Computed values

HgPb2Cl6 (I4/mmm, No. 139) | DFT (PBEsol) | mean electron mass: 0.40 electron masses
ScBN2 (P4/mmm, No. 123) | DFT (PBEsol) | volume: 9.1 Å³ per atom
calcium difluoride (P4/mmm, No. 123) | r2SCAN meta-GGA | mean electronic relative permittivity: 2.232 | long-wavelength refractive index (mean over directions): 1.494 | birefringence (extraordinary less ordinary index): 0.050 [measured: CaF2 (Fm-3m): electronic permittivity 2.06, size of the birefringence 0.0025 (evaporated film, from columnar microstructure, optic axis normal to film); CaF2 (fluorite, Fm-3m): refractive index 1.43 (at 1000 nm)]
Ni2MnSb (P63/mmc, No. 194) | DFT-LDA (remark: doubtful: it includes the strain energy of another functional's geometry) | energy of formation: 0.02 eV per atom